First-principles data

Q: What does DFT (r2SCAN) give for the (10-10) facet of NiCuSn₂ (P-3m1, No. 164) (slab thickness = 13.9 Å)?
A: The work function φ is 4.44 eV.

Q: What does DFT (r2SCAN) give for a (010) slab of GaAlN₂ (around 8 Å in thickness)?
A: The ionization potential is 4.86 eV.

Q: What does hybrid DFT (HSE06) give for the (110) facet of WMoAl₂ (P4mm, No. 99) (slab thickness = 6.8 Å)?
A: The calculated VBM–CBM gap is 0.00 eV.

Task: estimate the PET-OMat-S (machine-learned potential) result for Hf₄ZrC₂N₃ (I4mm, No. 107).
Answer: second-order elastic constant C44 135.5 GPa, Hill-averaged Poisson ratio 0.224, polycrystalline longitudinal sound velocity 6.093 km s⁻¹, polycrystalline transverse sound velocity 3.634 km s⁻¹ and ΘD (elastic) 521.1 K